Simulation summary

trigonal Pb5SnSe6 in P-3m1, trigonal, neutral Pb vacancy (site 2 of 3), periodic cell with 36 atoms; r²SCAN; average outward movement of the atoms coordinating the defect site: 0.088 Å; max. displacement of host atoms: 0.176 Å
orthorhombic VCu5Al2 in Pmmm, orthorhombic, neutral Al on the Cu site (next to 8 Cu), periodic cell with 32 atoms; r²SCAN; average outward movement of the atoms coordinating the defect site: -0.005 Å; max. displacement of host atoms: 0.038 Å
orthorhombic Sn4As3S in Cmmm, orthorhombic, neutral Sn on the As site (site 1 of 2), periodic cell with 32 atoms; r²SCAN; average outward movement of the atoms coordinating the defect site: 0.095 Å; max. displacement of host atoms: 0.105 Å
Zn3GaAl12 in P4/mmm, neutral Zn vacancy (site 1 of 2), 32-atom cell; r²SCAN; average outward movement of the atoms coordinating the defect site: -0.034 Å; max. displacement of host atoms: 0.074 Å
hexagonal PdAuO2 in P63/mmc, hexagonal, neutral Pd on the Au site, periodic cell with 32 atoms; r²SCAN; average outward movement of the atoms coordinating the defect site: -0.024 Å; max. displacement of host atoms: 0.024 Å
monoclinic VMo4Ge3 in C2/c, monoclinic, neutral Mo vacancy, periodic cell with 32 atoms; r²SCAN; average outward movement of the atoms coordinating the defect site: -0.046 Å; max. displacement of host atoms: 0.249 Å
Ca2Zn3Ga4Al in P-4m2, neutral Ca vacancy, 40-atom cell; r²SCAN; average outward movement of the atoms coordinating the defect site: -0.022 Å; max. displacement of host atoms: 0.079 Å
cubic Co2AlSi in Fm-3m, cubic, neutral Si on the Co site, periodic cell with 32 atoms; r²SCAN; average outward movement of the atoms coordinating the defect site: 0.082 Å; max. displacement of host atoms: 0.088 Å
rhombohedral ordered In0.5Ga0.5P in R3m, rhombohedral, neutral In on the Ga site (site 2 of 4), periodic cell with 48 atoms; r²SCAN; average outward movement of the atoms coordinating the defect site: 0.141 Å; max. displacement of host atoms: 0.155 Å
trigonal TaMoC2 in P-3m1, trigonal, neutral Mo vacancy, periodic cell with 36 atoms; r²SCAN; average outward movement of the atoms coordinating the defect site: 0.134 Å; max. displacement of host atoms: 0.158 Å
monoclinic Ga3Al3AsSb5 in Pm, monoclinic, neutral Sb vacancy (site 5 of 5), periodic cell with 24 atoms; PBEsol; average outward movement of the atoms coordinating the defect site: -0.267 Å; max. displacement of host atoms: 0.589 Å
tetragonal Sc2ZrGaN in P4/mmm, tetragonal, neutral Zr vacancy, periodic cell with 30 atoms; r²SCAN; average outward movement of the atoms coordinating the defect site: 0.037 Å; max. displacement of host atoms: 0.300 Å
monoclinic Y6ZnSe5 in C2/m, monoclinic, neutral Se vacancy (site 3 of 3), periodic cell with 36 atoms; r²SCAN; average outward movement of the atoms coordinating the defect site: -0.029 Å; max. displacement of host atoms: 0.047 Å
orthorhombic ordered Mg0.75Hg0.25S in Cmmm, orthorhombic, neutral S vacancy (next to 1 Hg and 5 Mg), periodic cell with 32 atoms; r²SCAN; average outward movement of the atoms coordinating the defect site: -0.111 Å; max. displacement of host atoms: 1.477 Å
rhombohedral TiTaCo3Cu in R3m, rhombohedral, neutral Ti on the Ta site, periodic cell with 24 atoms; r²SCAN; average outward movement of the atoms coordinating the defect site: -0.003 Å; max. displacement of host atoms: 0.101 Å
In6Ga2P3As5 in P1, neutral As vacancy (site 2 of 5), 32-atom cell; r²SCAN; average outward movement of the atoms coordinating the defect site: -0.283 Å; max. displacement of host atoms: 0.760 Å